Simulation summary

When RhV4W in C2/m is calculated with r2SCAN, the interband ε2 (0.5 eV) is 89, the interband ε2 (0.75 eV) is 59, the interband ε2 (1 eV) is 56, the interband ε2 (1.25 eV) is 49, the interband ε2 (1.5 eV) is 44 and the interband ε2 (2 eV) is 33.

When Cu8K3Se6 in C2/m is calculated with r2SCAN, the interband ε2 (0.5 eV) is 3.9, the interband ε2 (0.75 eV) is 1.4, the interband ε2 (1 eV) is 1.9, the interband ε2 (1.25 eV) is 1.6, the interband ε2 (1.5 eV) is 2.0 and the interband ε2 (2 eV) is 3.2.

We ran r2SCAN+rVV10 on La3N2 in R-3m and found that its interband ε2 (3 eV) is 7.3 and its interband ε2 (5 eV) is 6.1.

When Mg2P2Ru5Si in P4/mbm is calculated with r2SCAN, the interband ε2 (0.5 eV) is 42, the interband ε2 (0.75 eV) is 27, the interband ε2 (1 eV) is 14, the interband ε2 (1.25 eV) is 13, the interband ε2 (1.5 eV) is 14 and the interband ε2 (2 eV) is 13.

When HfN4Sc4 in I4/m is calculated with r2SCAN, the interband ε2 (0.5 eV) is 35, the interband ε2 (0.75 eV) is 17, the interband ε2 (1 eV) is 13, the interband ε2 (1.25 eV) is 12, the interband ε2 (1.5 eV) is 16 and the interband ε2 (2 eV) is 7.4.

When Te4Y2Zr in C2/m is calculated with r2SCAN+rVV10, the interband ε2 (3 eV) is 8.3 and the interband ε2 (5 eV) is 7.9.

We ran r2SCAN+rVV10 on BiHgSb in I4mm and found that its interband ε2 (0.5 eV) is 61, its interband ε2 (0.75 eV) is 20, its interband ε2 (1 eV) is 9.9, its interband ε2 (1.25 eV) is 16, its interband ε2 (1.5 eV) is 16 and its interband ε2 (2 eV) is 24.

We ran r2SCAN on AlMg2Zn3 in R-3m and found that its interband ε2 (0.5 eV) is 125, its interband ε2 (0.75 eV) is 112, its interband ε2 (1 eV) is 79, its interband ε2 (1.25 eV) is 48, its interband ε2 (1.5 eV) is 44 and its interband ε2 (2 eV) is 26.

We ran r2SCAN on In3Pt2ScY2 in Amm2 and found that its interband ε2 (0.5 eV) is 47, its interband ε2 (0.75 eV) is 35, its interband ε2 (1 eV) is 48, its interband ε2 (1.25 eV) is 37, its interband ε2 (1.5 eV) is 28 and its interband ε2 (2 eV) is 18.

We ran r2SCAN on CuGa4PtY2 in Amm2 and found that its interband ε2 (0.5 eV) is 35, its interband ε2 (0.75 eV) is 26, its interband ε2 (1 eV) is 27, its interband ε2 (1.25 eV) is 34, its interband ε2 (1.5 eV) is 27 and its interband ε2 (2 eV) is 23.

When HfSZr in C2/m is calculated with r2SCAN, the interband ε2 (0.5 eV) is 31, the interband ε2 (0.75 eV) is 30, the interband ε2 (1 eV) is 29, the interband ε2 (1.25 eV) is 26, the interband ε2 (1.5 eV) is 24 and the interband ε2 (2 eV) is 17.

We ran r2SCAN on BeEu3O5 in Pnma and found that its interband ε2 (0.5 eV) is 6.3, its interband ε2 (0.75 eV) is 1.9, its interband ε2 (1 eV) is 0.87, its interband ε2 (1.25 eV) is 0.44, its interband ε2 (1.5 eV) is 0.20 and its interband ε2 (2 eV) is 0.15.